Computed values

Crystal  Symmetry  Case  Functional  Remark  Result  observed
tetragonal Pt2Pd4Mg2B  I4/mmm, No. 139  -  r²SCAN  -  density 11.07 g cm⁻³; nearest-neighbor distance averaged over all atoms 2.243 Å; lattice parameter a 5.734 Å; unit cell dimension c 7.986 Å; average Pt nearest-neighbor distance 2.053 Å; average Pd nearest-neighbor distance 2.084 Å  -
Pt5Pd3  P4/mmm  neutral Pd vacancy (site 2 of 2), 32-atom cell, Pt-rich  SG4  doubtful: it includes the strain energy of another functional's geometry  E_f 1.6 eV  -
monoclinic CuYSTe(100) surface  P21/c, No. 14  film thickness 12.4 Å  HSE06  -  nearest-neighbor distance averaged over all atoms 2.457 Å; vertical distance between the film's topmost and bottommost nuclei 11.76 Å; shortest interatomic distance d_min 2.262 Å  -
In2TeS  -  Se substituting for S in a sheet, 1 in 9  r2SCAN+rVV10  doubtful  EA 4.6 eV  -
tetragonal AuPd14Mn  P4/mmm, No. 123  substitutional Cd on the Pd site (Cd_Pd) (site 3 of 5), 1 in every 28 substituted  r²SCAN  -  electronic DOS in a window of about ±0.4 eV centered on the Fermi energy 1.122 states/eV per atom; spin polarization ratio near the Fermi energy -20.35 %; largest atomic spin magnetic moment 4.331 μ_B  -
RhPt2CuNi4  I4/mmm  -  LDA+SOC  -  magnetization M 0.0 μB per atom  -
monoclinic Cu2ThBa2Se5(010) surface  C2/m, No. 12  film thickness 6.3 Å  HSE06  -  E_vac − E_VBM 4.3 eV  -
tetragonal GaIn4Ti5(110) surface  P4/mmm, No. 123  film thickness 6.2 Å  r²SCAN  -  workfunction 4.2 eV  -
LaRhPdSi2  I-4m2  (100) surface, 8.3 Å film  MS-B86bl  doubtful: it includes the strain energy of another functional's geometry  specific surface energy 1.3 J m-2  -
orthorhombic barium zincate (BaZnO2)  Pnma, No. 62  (100) face, film thickness 11.9 Å  r²SCAN  -  EA 1.4 eV  -
orthorhombic PtNa2S2  Immm, No. 71  -  PBEsol  -  frequency of the lowest Γ-point optical mode (negative values denote imaginary frequencies) 87.31 cm-1  -
triclinic In4RbKCs2O4  P1, No. 1  -  r²SCAN  -  orientationally averaged effective hole mass (harmonic average) 1.126 m₀; E_mix (ref. CsRbIn2O2 and CsKIn2O2, both Cm) 0.545 meV per atom  -
Ba3Pb5  Cmcm  (110) surface, 14.0 Å film  SG4  -  electronic DOS in a window of about ±0.2 eV centered on the Fermi energy 0.527 states/eV per atom  -
Ba3SSe2  C2/c  Sb substituting for S, 1 in 6  r²SCAN  -  calculated largest energy gap near the Fermi level 1.060 eV; calculated energy gap between occupied and unoccupied states 0.227 eV  -
silver nickelate (AgNiO2)  -  (001)-oriented slab, thickness: approx. 7 Å, indexing: ordered cell, substitution: Au for outermost Ag  r²SCAN  -  workfunction 5.5 eV  -
ZrTi2V2N5  I4/mmm  (110) surface, 4.2 Å film  r²SCAN  -  specific surface energy 1.3 J m-2  -
orthorhombic AuCu2RuLa4  Pmm2, No. 25  -  HSE06  -  electronic DOS in a window of about ±0.4 eV centered on the Fermi energy 0.627 states/eV per atom; E_mix (ref. La4RuCu3 and La4RuAu3, both Pmm2) 1.204 meV per atom  -
rhombohedral PdPtGe4  R-3m, No. 166  substitutional Ag on the Pt site (Ag_Pt), 1 in every 4 substituted  PET-MAD-S 1.6 (machine-learned potential)  -  energy of substitution 2.2 eV  -
Ni2SnSb  Pmmn  (100) surface, 11.9 Å film  HISS+SOC  doubtful: it includes the strain energy of another functional's geometry  specific surface energy 1.3 J m-2  -
Co4FeNi3  P-6m2  -  SevenNet-l3i5 (machine-learned potential)  -  mean atomic volume 11 Å3/atom  -
GeAs2Te4  R-3m  Tl substituting for Ge, 1 in 4  LDA  doubtful: it includes the strain energy of another functional's geometry  energy of substitution 0.2 eV  -
tetragonal Cu3MnTi8  P4/mmm, No. 123  -  r²SCAN  -  lattice parameter a 2.948 Å; unit cell dimension c 20.73 Å  -
monoclinic ZnAg2AsSe2S2  C2, No. 5  -  LDA  -  electronic DOS in a window of about ±0.4 eV centered on the Fermi energy 0.312 states/eV per atom  -
tetragonal ruthenium sesquisilicide  -  -  r²SCAN  -  calculated bandgap energy 0.5 eV  band gap 0.44 eV (tetragonal (high-temperature), high-temperature phase, from resistivity, resistivity vs temperature)